Within transition-state theory on optB88-vdW//r2SCAN+rVV10 (no better than guessing on published processes), the initial uptake of TaCl5 after the inhibitor (dimethylamino)trimethylsilane (100 Pa; a layer with a one-molecule gap in each cell wherever it stays) on bare W(110) versus amorphous SiO2 with 4.1 OH per nm² (precursor at 10 Pa) (remark: r2SCAN+rVV10 missed its lab check on sticking probabilities; first steps on ideal surfaces, not a film's selectivity; one patch of a glass that a learned potential made; the slab has a lower form; this approach missed its lab check on selectivity; uptake on W(110) may be too high) is found to have a base-10 logarithm of the uptake rate on W(110) relative to SiO2 at 250 °C of 3.4.